DFT results

At the PET-MAD-S 1.6 (machine-learned potential) level, a (010)-oriented monoclinic ordered AlP$_{0.75}$As$_{0.25}$ surface [Cm] (7.8 Å film) shows a surface formation energy of 0.94 J/m2.
At the PET-MAD-S 1.6 (machine-learned potential) level, a (001)-oriented fcc Zr surface (11.3 Å film) shows a surface formation energy of 1.61 J/m2. As measured, Zr (α (hcp), P63/mmc) has a mean surface energy of 1.9 J/m².
At the PET-OMat-S (machine-learned potential) level, a (11$\bar{2}$0)-oriented rhombohedral In$_{5}$NP$_{2}$As$_{2}$ surface [R3m] (4.2 Å film) shows a surface formation energy of 0.33 J/m2.
According to DFT (PBE), a (100)-oriented monoclinic NbTa$_{5}$ surface [P2/m] (8.5 Å film) (remark: doubtful: it includes the strain energy of another functional's geometry) has a surface formation energy of 2.88 J/m2.
According to DFT (r2SCAN), a (10$\bar{1}$0)-oriented 4H-ZnSe surface [P6$_{3}$mc] (10.4 Å film) has a surface formation energy of 0.50 J/m2. In experiments on ZnSe (F-43m), the surface energy is 0.6 J/m² ((110) face, fracture energy, fracture experiments).
According to revPBE, a (111)-oriented cubic Ru surface [Fm$\bar{3}$m] (6.5 Å film) (remark: doubtful: it includes the strain energy of another functional's geometry) has a surface formation energy of 2.07 J/m2.
At the DFT (PBE) level, the (001) surface of MoPt2 [Immm] (8.4 Å film) shows a surface formation energy of 2.22 J/m2.
At the DFT (LDA) level, the (010) surface of IrAgTe4 [P21/c] (9.9 Å film) (remark: doubtful: it includes the strain energy of another functional's geometry) shows a surface formation energy of 0.72 J/m2.
According to DFT (PBEsol), a (111)-oriented Cu3Au-type Pt$_{3}$Ti surface (6.8 Å film) has a surface formation energy of 2.12 J/m2.
At the DFT (r2SCAN) level, the (110) surface of zinc-blende CuCl [F-43m] (5.6 Å film) shows a surface formation energy of 0.02 J/m2.
According to r2SCAN+rVV10, a (100)-oriented orthorhombic PtIrSi$_{2}$ surface [Pmn2$_{1}$] (3.5 Å film) (remark: doubtful: it includes the strain energy of another functional's geometry) has a surface formation energy of 1.80 J/m2.
At the DFT (PBEsol) level, a (10$\bar{1}$1)-oriented ilmenite-type KSbO$_{3}$ surface (9.1 Å film) shows a surface formation energy of 0.65 J/m2.
According to MACE-MPA-0 (machine-learned potential), a (100)-oriented monoclinic PbAl surface [C2/m] (15.8 Å film) has a surface formation energy of 0.38 J/m2.
At the DFT (r2SCAN) level, the (001) surface of Zn2C [P42/mnm] (4.9 Å film) shows a surface formation energy of 1.75 J/m2.
At the WC level, a (010)-oriented FeB-type LaSi surface (8.0 Å film) (remark: doubtful: it includes the strain energy of another functional's geometry) shows a surface formation energy of 1.10 J/m2.
At the PET-OMat-S (machine-learned potential) level, a (11$\bar{2}$0)-oriented trigonal Al$_{2}$GaP$_{3}$ surface [P3m1] (5.8 Å film) shows a surface formation energy of 0.89 J/m2.
According to DFT (PBEsol), a (010)-oriented orthorhombic AuBiO$_{3}$ surface [Ama2] (6.6 Å film) has a surface formation energy of 0.67 J/m2.
According to PET-OMat-S (machine-learned potential), a (100)-oriented tetragonal AlFe$_{6}$AsN$_{2}$ surface [I$\bar{4}$2m] (10.4 Å film) has a surface formation energy of 1.60 J/m2.
At the DFT (PBE) level, the (110) surface of NaI [Fm-3m] (11.3 Å film) (remark: doubtful: it includes the strain energy of another functional's geometry) shows a surface formation energy of 0.19 J/m2.
According to DFT (PBE), a (010)-oriented orthorhombic PdPtSi$_{2}$ surface [Pmc2$_{1}$] (6.1 Å film) has a surface formation energy of 1.84 J/m2.
According to DFT (LDA), a (110)-oriented cubic ZnLi$_{2}$Ge surface [F$\bar{4}$3m] (6.5 Å film) (remark: doubtful: it includes the strain energy of another functional's geometry) has a surface formation energy of 1.04 J/m2.
At the WC level, a (11$\bar{2}$0)-oriented hexagonal WZrC$_{2}$ surface [P$\bar{6}$m2] (9.3 Å film) (remark: doubtful: it includes the strain energy of another functional's geometry) shows a surface formation energy of 3.56 J/m2.
At the DFT (PBEsol) level, the (11-20) surface of KYS2 [R-3m] (10.1 Å film) (remark: doubtful: it includes the strain energy of another functional's geometry) shows a surface formation energy of 0.75 J/m2.
According to DFT (PBEsol), a (11$\bar{2}$0)-oriented rhombohedral ordered Sc$_{0.5}$In$_{0.5}$N surface [R$\bar{3}$m] (8.1 Å film) has a surface formation energy of 2.27 J/m2.